Computed values

According to r2SCAN, ordered Cd₀.₂Zn₀.₈O (space group I-4m2, tetragonal) (remark: no self-trapped carrier was found) has a hole self-trapping energy of 0.00 eV.

According to r2SCAN+rVV10, ordered Mg₀.₅Hg₀.₅Te (space group R3m, rhombohedral) (remark: no self-trapped carrier was found) has a hole self-trapping energy of 0.00 eV.

According to r2SCAN+rVV10, NaSmTe2 (space group R-3m) (remark: no self-trapped carrier was found) has a hole self-trapping energy of 0.00 eV.

At the r2SCAN+rVV10 level, gamma-CuI (remark: no self-trapped carrier was found) shows a hole self-trapping energy of 0.00 eV.

According to r2SCAN, Ba5Sb2O2 (space group P4/mmm) (remark: no self-trapped carrier was found) has a hole self-trapping energy of 0.00 eV.

According to r2SCAN, AgCO₂N₃ (space group Pbcm, orthorhombic) (remark: no self-trapped carrier was found) has a hole self-trapping energy of 0.00 eV.

According to r2SCAN, SrCu2GeSe4 (space group Ama2) (remark: no self-trapped carrier was found) has a hole self-trapping energy of 0.00 eV.

According to r2SCAN, CuIn₂PSe₂ (space group I-4m2, tetragonal) (remark: no self-trapped carrier was found) has a hole self-trapping energy of 0.00 eV.

At the r2SCAN level, BeCdSn2P4 (space group I-4) (remark: no self-trapped carrier was found) shows a hole self-trapping energy of 0.00 eV.

At the r2SCAN level, ZnAlPS (space group R3m, rhombohedral) (remark: no self-trapped carrier was found) shows a hole self-trapping energy of 0.00 eV.

At the r2SCAN+rVV10 level, CdGa4P4S (space group R3m) (remark: no self-trapped carrier was found) shows a hole self-trapping energy of 0.00 eV.

According to r2SCAN+rVV10, monoclinic RuP₄ (remark: no self-trapped carrier was found) has a hole self-trapping energy of 0.00 eV.

At the r2SCAN level, RbNaSe2O7 (space group P-1) shows a hole self-trapping energy of 1.018 eV and a self-trapped hole level depth of 2.48 eV.

At the r2SCAN level, ordered Ga₀.₅Al₀.₅P (space group P-4m2, tetragonal) (remark: no self-trapped carrier was found) shows a hole self-trapping energy of 0.00 eV.

At the r2SCAN level, Ca₂As₂O₇ (space group P-1, triclinic) shows a hole self-trapping energy of 1.068 eV and a self-trapped hole level depth of 2.33 eV.

According to r2SCAN, Na₄TiO₄ (space group Cmcm, orthorhombic) has a hole self-trapping energy of 0.62 eV and a self-trapped hole level depth of 1.58 eV.